Simulation summary

## C15 HfCo₂
r2SCAN meta-GGA results
density of states at the Fermi level with spin-orbit coupling: 0.45 per eV per atom
cohesive energy Ec including the spin-orbit interaction: 5.37 eV atom⁻¹

## Ta₃W₂Rh [P4/mmm, No. 123]
r2SCAN meta-GGA results
density of states at the Fermi level with spin-orbit coupling: 0.69 per eV per atom
cohesive energy Ec including the spin-orbit interaction: 7.41 eV atom⁻¹

## Ca₃Pt₃CuAs₄ [Pmmm, No. 47]
r2SCAN meta-GGA results
density of states at the Fermi level with spin-orbit coupling: 0.24 per eV per atom

## BaLaPt [P-3m1, No. 164]
r2SCAN+rVV10 results
density of states at the Fermi level with spin-orbit coupling: 0.90 per eV per atom